When Hdmap adsorbed on Al-terminated θ-CuAl2(001) (Hdmap: 1-dimethylamino-2-propanol) is calculated with rev-vdW-DF2, the d(O_ads–Al_surf), shortest is 2.03 Å, the d(N_ads–Al_surf), shortest is 2.28 Å, the longest carbon-carbon bond length in the adsorbate is 1.53 Å, the C–O bond length in the adsorbate is 1.47 Å and the maximum C-N bond length within the adsorbate is 1.49 Å.
We ran rev-vdW-DF2//r²SCAN+rVV10 on the reaction O-H* + GaEt3 → O-GaEt2* + C2H6 (first ligand exchange) on hydroxylated monoclinic HfO2(-111) surface with terminal and bridging OH densities of 2.3 and 2.3 nm⁻², respectively (1.31 nm² surface cell) (remark: r2SCAN+rVV10 missed its lab check on barriers; a higher saddle may lie on the way; includes a rearrangement after desorption; other bonds change too) and found that its overall kinetic barrier for reaction and desorption (largest cumulative climb between any state and a later one) is 0.69 eV.
When a surface C atom (bonded to 4 C; 0.8 Å below the surface's top heavy atom; one of 16 alike) of diamond(100)-(2×1), with one H on each dimer atom is calculated with PBEsol ΔSCF on r²SCAN+rVV10 geometries, the C 1s BE (vs. E_vac, one-point calibration to experiment) is 288.51 eV and the C 1s binding energy shift relative to the substrate peak is 0.03 eV.
We ran rev-vdW-DF2 on the AlCl3/RuO2(110) adsorption system with a bare substrate (molecular adsorption, coverage 0.85 nm⁻²) and found that its length of the shortest adsorbate-to-surface Cl-Ru bond is 2.38 Å.
When Ta(CH3)3Cl2 + SiH4 → Ta(SiH3)(CH3)3Cl + HCl (silylation, gas phase) is calculated with CCSD(T)//ωB97X-D3(BJ) (remark: not checked against measurements; its basis overbinds saddles with such heavy atoms, so the barrier is probably too low), the activation enthalpy at 298 K relative to the separated reactants on the singlet surface is 189.8 kJ/mol.
We ran HSE06 + one-dimensional multiphonon theory on gold on a lattice site paired with tellurium on a lattice site in Si (total spin moment of 2 μB in the +1 charge state and 1 μB in the 0 charge state) (remark: the spin is unsure; from an extrapolated curve; other routes probably dominate; such values missed their lab check badly, and real capture can be far faster) and found that its electron capture cross-section σn at room temperature via direct multiphonon emission, defect charge q = +1 before capture is 3.5e-22 cm², its electron capture cross-section σn at 450 K via direct multiphonon emission, defect charge q = +1 before capture is 1.9e-20 cm², its direct multiphonon rate coefficient for electron capture at room temperature into the defect with initial charge q = +1 is 7.2e-15 cm³/s and its local Arrhenius activation energy of the electron-capture cross-section σn at about 300 K, trap charge +1 before capture is 0.28 eV.
We ran r²SCAN+rVV10 on the reaction C4H9* → C4H8 + H* at a full inhibitor layer of butanethiol (bound by BuSH → C4H9* + S* + ½ H2; 2.7 per nm²) on bare W(110) (1.48 nm² cell) and found that its dTS(C–H) of the bond cleaved in the reaction is 1.60 Å, its C-W interatomic distance at the TS geometry (min. of 4 bonds broken in the reaction) is 2.28 Å, its longest of the 4 scissile C–W bond lengths in the TS geometry is 2.60 Å, its TS imaginary frequency (lower bound) is 879 cm⁻¹ and its zero-point vibrational energy correction to the reaction barrier is -0.14 eV.
We ran scalar-relativistic r²SCAN on an isolated pair of neutral Na and Pt atoms (lowest electronic state found, spin-unrestricted) and found that its net number of unpaired electrons at 2.2 Å is 1.
When α-PbO2-type TiO2 with 2 Al for Ti and 2 Ta for Ti in 8 formula units (lowest arrangement found, stress-free, space group P-1) is calculated with r²SCAN+rVV10 (remark: not checked against measurements; the α-PbO2-type cell's phonons weren't tested), the shortest crystallographic axis length is 4.531 Å, the intermediate unit-cell length is 4.878 Å, the longest cell parameter is 5.467 Å, the cell volume divided by the number of formula units is 30.21 Å³ and the maximum atomic displacement from ideal positions is 0.13 Å.
When the gas-phase reaction WOF2 → WF2 + O is calculated with CCSD(T)//PBE0-D3(BJ) (remark: not checked against measurements; spin-orbit coupling is treated only roughly; a ground state's spin is unsure), the ΔH_298K of reaction is 738.1 kJ/mol.
We ran r2SCAN meta-GGA on Ga-doped zinc-blende Zn0.67Mg0.33O (12.5% of cation sites) with 6.25% compensating cation vacancies (zero external stress, random alloy modelled by one Zn23Mg16Ga6O48 SQS) (remark: not checked against measurements) and found that its unit-cell parameter a is 4.551 Å.
When the gas-phase reaction InCl2(NHMe) → InCl2 + NHMe is calculated with r²SCAN-D4//PBE0-D3(BJ) (remark: not checked against measurements), the enthalpy of bond dissociation at 298 K is 228.8 kJ/mol.
When the gas-phase reaction RuCp(dmpd) + NH3 → Ru(dmpd)(NH2) + CpH (dmpd: 2,4-dimethylpentadienyl) is calculated with transition-state theory on ωB97M(2)//PBE0-D3(BJ) (remark: not checked against measurements; the saddle lies below the separated products; the barrier from the reactants' complex may be much higher), the log10 k_eff (s⁻¹) per molecule at 100 Pa co-reactant pressure and 200 °C is -20.7, the log10 k_eff (s⁻¹) per molecule at 100 Pa co-reactant pressure and 300 °C is -16.4 and the log10 k_eff (s⁻¹) per molecule at 100 Pa co-reactant pressure and 400 °C is -13.7.
We ran ωB97M-V/SMD//B3LYP-D4 on aqueous germanium–germanium bond oxidation in the Ge(GeH3)3–GeH3 cluster model of Ge with peracetic acid as the oxidant (concerted oxidation with 3 additional explicit waters, etchant concentration 1 mol L⁻¹) (remark: this method missed its lab check; probably too high, as this functional overestimates saddles with a long O-O bond) and found that its Gibbs energy of the transition state relative to the separated reactants (2 Ge-O bonds form, Ge-Ge breaks and O-O breaks, 25 °C) is 150.0 kJ/mol.
When gaseous SH(NMe2) (name: (dimethylamido)hydridosulfur) is calculated with ωB97M-V//ωB97X-D3(BJ), the proportion of N 2p character in the vertically ionised molecular orbital is 66 %, the proportion of H 1s character in the vertically ionised molecular orbital is 22 %, the proportion of C 2p character in the vertically ionised molecular orbital is 4 % and the r.m.s. radius of the orbital that loses an electron on vertical ionisation is 1.5 Å.
We ran PBEsol + Boltzmann transport with a constant relaxation time on famatinite-type Cu3AsSe4 (r2SCAN lattice parameters and atomic positions) (remark: the same calculation in r2SCAN missed its lab check on Hall coefficients for a constant mean free path; a component's sign depends on the scattering that is assumed) and found that its ordinary RH at 295 K (H ∥ a, low-field limit, negative if electron-like) is 4.78 ×10⁻¹⁰ m³/C, its normal Hall coefficient at 295 K in a weak magnetic field parallel to c (negative for n-type conduction) is 0.559 ×10⁻¹⁰ m³/C and its ordinary ⟨RH⟩ (295 K, B → 0, orientation average) is 3.37 ×10⁻¹⁰ m³/C.
When a Zn atom (neighbours O at 1.95, 1.96 and 2.07 Å; nearest metal Ga at 2.96 Å; 2.04 Å from the defect) with the most spin in its sphere at an O vacancy (charge +1; the missing O was bonded to 1 In and 2 Zn; nearest metals Zn at 1.9 Å, Zn at 2.0 Å, In at 2.7 Å, Ga at 3.6 Å and Zn at 3.6 Å) in amorphous InGaZnO4 cooled from the melt at 270 K/ps is calculated with HSE06 on r²SCAN geometries (remark: not checked against measurements; a learned potential made the glass; the isotropic part lacks core polarization; this form is never the stable one in HSE06), the a_iso(⁶⁷Zn) is 296 MHz, the principal ⁶⁷Zn hyperfine coupling constant of smallest magnitude is 286 MHz, the ⁶⁷Zn hyperfine principal value (intermediate in magnitude) is 288 MHz and the largest-magnitude ⁶⁷Zn A-tensor principal component is 312 MHz.
We ran RPBE-D3//r²SCAN+rVV10 on 2-dimethylaminoethanol adsorbed on α-cristobalite SiO2(101) with 4.9 single silanols per nm² (molecular adsorption, coverage 0.61 nm⁻²) (remark: the same calculation in r2SCAN+rVV10 missed its lab check) and found that its electronic adsorption energy ΔE_ads, exothermic negative is -1.05 eV.
We ran HSE06-D3(BJ)//r²SCAN+rVV10 on H2O adsorbed on a full inhibitor layer of HCOOH (bound by HCOOH + NH2* → CHO2* + NH3; 4.3 per nm²) on a-Si3N4 with 4.3 NH2/nm² and 4.3 NH/nm² (1.16 nm² supercell) (remark: r2SCAN+rVV10 missed its lab check on layers' densities and losses; one patch of a glass that a learned potential made; the slab has a lower form) and found that its molecular adsorption energy (negative if bound) is -0.48 eV.
When a Cl atom (in Cl3Ti; bonded to Ti, and to Si of the surface; one of 2 alike) of reacted TiCl4 (split into Cl3Ti (on Co and Si) and Cl (on Co and Si)) on pristine CoSi2(111) terminated by a complete Si–Co–Si triple layer (0.91 nm⁻² coverage) is calculated with RPBE ΔSCF on r²SCAN+rVV10 geometries (remark: not checked against measurements; other products may be lower), the ΔEB(Cl 2p3/2) relative to Ti-bonded Cl in TiCl4 gas with the surface's pre-adsorption work function added is -2.14 eV.
When ruthenium at the aluminum position in InAl7N8 (space group #8) (ordered alloy, Wyckoff position 4b, coordinated by 4 N at an average distance of 1.90 Å) is calculated with r²SCAN with HSE06 band edges (remark: less sure for a partly filled d or f shell; a charge may not be stable; an unsure finite-size correction; the host's gap may be too narrow), the (+3/+2) triple donor level above the valence band is 0.29 eV and the (+3/+2) triple donor level below the conduction band is 4.24 eV.
We ran PBE0-D3(BJ)/SMD//B3LYP-D4 on the reaction of SiHF2(SiH3) with H2O2 in water to give SiHF2(OSiH3) and H2O (in pure water, 1 M undissociated molecules, continuum solvation only) (remark: checked against only a few measurements) and found that its Gibbs free energy of reaction at 25 °C is -526.7 kJ/mol.
When Cl migration by the interstitial mechanism in NiAl (space group Pm-3m) is calculated with PBEsol + harmonic transition-state theory on rescaled r²SCAN geometries and vibrations (remark: not checked against measurements; the small cell strains the interstitial, raising its energy; the small cell strains the saddle, raising its energy; most of the impurity would be trapped at vacancies, so a measured diffusivity would be lower), the base-10 logarithm of the diffusivity D (m²/s) at 100 °C is -10.5, the base-10 logarithm of the diffusivity D (m²/s) at 400 °C is -8.9, the base-10 logarithm of the diffusivity D (m²/s) at 800 °C is -8.2, the Arrhenius activation energy Ea of diffusion at 400 °C is 0.26 eV and the log10 D0 (D0 in m²/s, T = 400 °C) is -7.0.
When gaseous Ti(SH)3⁻ (triplet, anion of: tris(sulfanyl)titanium) is calculated with r²SCAN-D4//ωB97X-D3(BJ) (remark: the singlet is spin-contaminated, so the true gap is probably about twice this), the ΔE_elec(singlet − triplet) is 0.24 eV.
When one Cu atom on free-standing monolayer 1H-MoSe2 with a vacancy of one Mo and three of its Se neighbours (cut from the upper face) (where it lands from below) is calculated with r²SCAN+rVV10, the Cu Bader charge is 0.29 e, the Hirshfeld moment on Cu is 0.03 μ_B, the total spin magnetic moment is 1 μ_B, the closest Cu–Se distance is 2.29 Å and the closest Cu–Mo distance is 2.96 Å.
When the gas-phase reaction In(SiMe3)3 → In(SiMe3)2 + SiMe3 is calculated with a collision-limit estimate on ωB97M(2)//PBE0-D3(BJ) (remark: not checked against measurements), the log10 of the upper limit to the high-pressure-limit rate constant (s⁻¹) at 200 °C is -8.9, the log10 of the upper limit to the high-pressure-limit rate constant (s⁻¹) at 300 °C is -3.9 and the log10 of the upper limit to the high-pressure-limit rate constant (s⁻¹) at 400 °C is -0.4.
When the gas-phase dissociative ionization e⁻ + CuCp(CNMe) → Cu(CNMe) + Cp⁺ + 2 e⁻ (CNMe: methyl isocyanide) is calculated with r²SCAN-D4//ωB97X-D3(BJ) (remark: not checked against measurements), the 0 K thermochemical limit for the reaction is 11.98 eV.
We ran r²SCAN+rVV10 on the reaction Y* + 3 F* + PMe3(g) → Y vacancy + YF3(PMe3)(g) at a top Y atom (originally bonded to 8 F) on YF3(010) (1.66 nm² cell) (remark: not checked against measurements) and found that its total reaction energy per atom removed is 5.31 eV.
When non-polar orthorhombic (Pbcn) HfO2 with Al on 12.5% of the cation sites and compensating vacancies on 3.12% of the O sites, with the dopants filling adjacent cation planes in turn, normal to the polar phase's b axis (Hf28Al4O62 cell at its equilibrium lattice parameters) is calculated with r²SCAN+rVV10 (remark: not checked against measurements), the smallest pseudocubic lattice constant is 4.855 Å, the intermediate-length cell edge in the pseudocubic setting is 5.178 Å and the longest edge of the pseudocubic cell is 5.593 Å.
We ran r²SCAN+rVV10 on one Ne atom in amorphous hydrogenated silicon carbonitride (a-SiCN:H) containing 39 at.% hydrogen (Si36N22C28H54 model) (at rest in the lowest-energy site of one cell, centered 2.54 Å from the nearest atom of the pristine glass, shortest contact Ne–H 2.55 Å) (remark: the glass is a bond-switching model) and found that its highest harmonic frequency of the guest (host atoms fixed) is 70 cm⁻¹, its rigid-host harmonic frequency ω of guest mode 2 (in descending order of frequency) is 60 cm⁻¹ and its 3rd largest harmonic wavenumber of the guest species with the host immobilized is 50 cm⁻¹.
When an inhibitor layer of 1-hexyne (bound by BuCCH → C6H9* + ½ H2) on bare Cu(111) (1.48 nm² cell) is calculated with r²SCAN+rVV10 (remark: this method missed its lab check on layers' densities and losses), the differential reaction energy per molecule between coverages of 0 and 0.7 nm⁻² is -1.28 eV, the differential reaction energy per molecule between coverages of 0.7 and 1.3 nm⁻² is -1.29 eV, the differential reaction energy per molecule between coverages of 1.3 and 2 nm⁻² is -1.34 eV, the differential reaction energy per molecule between coverages of 2 and 2.7 nm⁻² is -1.33 eV, the differential reaction energy per molecule between coverages of 2.7 and 3.4 nm⁻² is -0.99 eV and the differential reaction energy per molecule between coverages of 3.4 and 4 nm⁻² is -1.04 eV.
We ran HSE06 hybrid DFT on Re on Zr's site in free-standing monolayer 1T-ZrSe2 (remark: a hybrid suits the metal reservoir poorly; not checked against measurements) and found that its formation energy when neutral (from hcp Re and hcp Zr) is 4.50 eV.